Simulation summary

Task: estimate the PBEsol result for TiTaO<sub>4</sub> in Pnc2 (remark: doubtful).
Answer: E − E(P21/c ordering) 5.412 meV atom⁻¹

Q: What does TPSS give for ordered Sn<sub>0.5</sub>Ge<sub>0.5</sub>Se in P2<sub>1</sub>/m (remark: doubtful: it includes the strain energy of another functional's geometry)?
A: The E − E(P21/c ordering) is 7.830 meV atom⁻¹.